Computed values

r²SCAN predicts that interstitial Ar in WO3 (space group P21/c) (remark: this charge state isn't settled) has an argon Bader net charge at a total defect charge of +1 of 0.07 e. RPBE//rev-vdW-DF2 predicts that cyclo[C(CH)CCCHCH]/Ni2Al3(10-11) adsorption system (Al-terminated surface) (remark: the same calculation in rev-vdW-DF2 missed its lab check) has a ΔE_form (ref. CH4(g) and H2(g)) of 8.22 eV. LAK on r²SCAN geometries gives an O atom (bonded to 1 In and 3 Zn; 2.81 Å from the defect) at an O vacancy with one H 4.1 Å away (charge -1; as H on metal; the missing O was bonded to 1 In and 3 Zn; the metals nearest to the vacant site are In at 1.4 Å, Zn at 1.8 Å, Zn at 2.1 Å, Zn at 2.7 Å and Zn at 3.3 Å) in amorphous In-Zn-O with In:Zn = 1:3 (remark: such values missed their lab check; a learned potential made the glass; it may ionize in a larger cell; metals trap two of the electrons, and in HSE06 such forms are almost never as stable as charge +1) a ¹⁷O C_Q of 2.99 MHz. optB88-vdW//rev-vdW-DF2 predicts that the reaction Ir(MeCp)(chd)* → Ir(MeCp)* + chd* on Ir(111) precovered with 1.2 (MeCp) per nm² (1.61 nm² cell, chd: 1,3-cyclohexadiene) (remark: the same calculation in rev-vdW-DF2 missed its lab check on clean surfaces' barriers; the path may rise further; any barrier to entering the layer is left out; only an estimate, as no saddle converged) has a transition-state energy relative to the gas-phase reactant of -0.04 eV. HSE06 on r²SCAN geometries gives Ge on Si's site at the Si core of the basal 90° Shockley partial in SiC (space group P63mc) (4H polytype, Burgers vector 1/3⟨1-100⟩, line along ⟨11-20⟩, glide plane (0001), core structure: glide set, with the single-period reconstruction, one defect per 12.3 Å of line) (remark: the same calculation in r2SCAN missed its lab check in Si) a binding energy to the dislocation in charge state 0 (positive = attractive) of 0.30 eV. r²SCAN-D4/SMD//B3LYP-D4 predicts that aqueous Si–N hydrolysis of the Si(OH)3-NHSiH3 cluster model of SiN_x with water as the attacking species (in neat water with 4 additional explicit waters, associative route) (remark: this method missed its lab check; the change with temperature is unreliable; ωB97M-V's Si-N barriers are far below those from measured etch rates) has a lg(k/s⁻¹) per bond from Eyring theory in pure H2O at 80 °C of 1.0 and a lg(k/s⁻¹) per bond from Eyring theory in pure H2O at 160 °C of 1.2. HSE predicts that a W–Sc defect pair (W_Hf–Sc_Hf) in monoclinic HfO2 (space group P2_1/c, no. 14) (charge 0, spin 1/2, about C1 symmetry, nucleus: Hf with 7 O at 2.04 to 2.23 Å, 3.42 Å from the atom with the most spin) (remark: hardly checked against measurements for such a metal; the isotropic part lacks core polarization) has a principal component of A(¹⁷⁷Hf) with the smallest absolute value of 23.5 MHz, a ¹⁷⁷Hf HFC principal value Aii (second largest in magnitude) of 24.2 MHz and a largest-magnitude principal value of the ¹⁷⁷Hf hyperfine tensor of 26.7 MHz. HSE gives H interstitial (H_i) near the interface, o-HfO2(100) on a-SiO2 (o-HfO2, d = 4.0 Å from interface 2, coordinated by 1 O for q = +1 and by 3 Hf for q = -1) (remark: one site in one model; this method missed its lab check) an ε(+1/-1) above the valence band of orthorhombic-phase HfO2 of 3.99 eV, a depth of the (+1/-1) trap level below the conduction band edge of orthorhombic HfO2 of 2.04 eV, an ε(+1/-1) − E_VBM, a-SiO2 of 4.39 eV and an EC − Et (+1/-1, a-SiO2) of 3.08 eV. r²SCAN molecular dynamics predicts that the recoil ejection of SiBr from the surface of H-passivated Si(111) (one H per top-layer Si) after substitution of Br for H at 5.2 nm⁻² (kick along the outward normal to the group SiBr as a whole, which has 3 Si-Si bonds to the surface and whose Si lies 2.23 Å below the highest atom, 1.15 nm² cell at 0 K, one trajectory after a recoil of 16.42 eV, the departing fragment being the kicked atoms with any ligands that hung on them, less any that have broken away) has a local magnetic moment of the ejected fragment (atomic spheres) at 82.49 fs of 0.09 Bohr magnetons and a local magnetic moment of the ejected fragment (atomic spheres) at 95.69 fs of 0.02 Bohr magnetons. r²SCAN+rVV10 predicts that one NO molecule in porous organosilicate glass (SiCOH) with a CH3:Si ratio of 2:3 (Si27C18O45H54 model) (diffusion bottleneck in a single cell, its center 2.87 Å from the closest atom of the guest-free glass, closest contact d(O–H) = 2.82 Å) (remark: the glass is a bond-switching model; the search can miss sites where the gas takes an electron or reacts; a lower path may be missing; the top is approximate, as no saddle converged) has a distance covered in the barrier-crossing hop of 2.7 angstrom, a largest net atomic displacement in the glass network on barrier crossing of 0.3 angstrom, a ΔE‡ for that one hop from the shallower to the deeper site (coarser settings) of 0.02 eV and a ΔE‡ for that one hop from the deeper to the shallower site (coarser settings) of 0.04 eV. RPBE//r²SCAN+rVV10 predicts that the clean (100) surface of ZrN (lateral cell area of 0.84 nm²) has a work function of 2.13 eV. r²SCAN gives Al at the Ir/TaN coincidence phase boundary, (111) plane of Ir against the N-terminated (0001) plane of WC-type TaN (areal solute density 1/1.02 nm⁻², commensurate 16:13 surface cells, θ = 13.9°, ε(TaN) = 2.7%, 2.7%) (remark: not checked against measurements; an idealized interface, with no sites tried inside the TaN; the fracture surfaces are metastable) an E_seg^FS, solute from a bulk substitutional site in Ir to the TaN fracture surface (negative = binding) of -0.24 eV. rev-vdW-DF2 gives H2* → 2 H* on aluminum/rhodium-terminated RhAl(110) precovered with 4.9 iodine atoms per square nanometre (simulation cell of 1.01 nm² in the surface plane) a breaking H–H bond length in the transition state of 1.23 angstrom, an imaginary frequency of the transition state (magnitude, rigid slab) of 759 cm^-1, a Bader charge on the adsorbate in the transition state (net) of -0.09 e and a zero-point energy contribution to the forward activation barrier of -0.07 eV. optB88-vdW//rev-vdW-DF2 predicts that adsorbed N2 on Mo(321) with preadsorbed NH at 12.6 per nm² (simulation cell of 1.11 nm² in the surface plane) (remark: the same calculation in rev-vdW-DF2 missed its lab check on clean surfaces) has a chemisorption or physisorption energy (negative if bound) of -0.71 eV and an adsorption energy difference from the bare surface (positive if weaker) of 1.08 eV. HSE06-D3(BJ)//r²SCAN+rVV10 predicts that the reaction O-H* + TiCp(OMe)3 → O-Ti(C5H5)(OMe)2* + MeOH (first ligand exchange) on α-cristobalite SiO2(101) with 4.9 single silanols per nm² (1.63 nm² cell) has a calculated electronic gap of the thin slab model with its surface states prior to the reaction step of 7.75 eV, a vacuum-aligned highest occupied eigenvalue of the initial slab of -9.20 eV, a vacuum-aligned lowest empty level of the slab before the surface reaction of -1.44 eV, a calculated E_LUMO − E_HOMO of the thin slab in the TS configuration (surface states counted) of 4.79 eV, a calculated thin-slab band gap with surface states for the product surface after any gaseous product has desorbed of 5.10 eV and a post-reaction HOMO level of the slab relative to E_vac (any gaseous by-product removed) of -6.88 eV. r²SCAN+rVV10//rev-vdW-DF2 predicts that the reaction Rh(Me-amd)(CO)2* → Rh(CO)2* + Me-amd* on Rh(111) precovered with 10.2 O per nm² (1.57 nm² cell, Me-amd: N,N'-dimethylacetamidinate) (remark: the same calculation in rev-vdW-DF2 missed its lab check on clean surfaces' barriers; DFT didn't follow the whole path; the slab's lower magnetic state isn't used) has a transition-state energy relative to the adsorbed reactant of 1.07 eV and a transition-state energy relative to the gas-phase reactant of -1.54 eV.